Computed values

Formula; Space group; Method; Elastic shear modulus [GPa]; Tensile modulus [GPa]; Poisson ratio (ν); Crystallographic density D_x [g/cm³]; Bulk modulus of elasticity [GPa]; Universal anisotropy factor A_U
magnesium hexafluorotitanate; R-3, no. 148; r2SCAN; 31.4; 58.1; -0.07; 2.92; 12.4; 3.2
Pd8Al2Se; P4/mmm; r2SCAN; 59.2; 158; 0.34; 9.76; 164; 0.52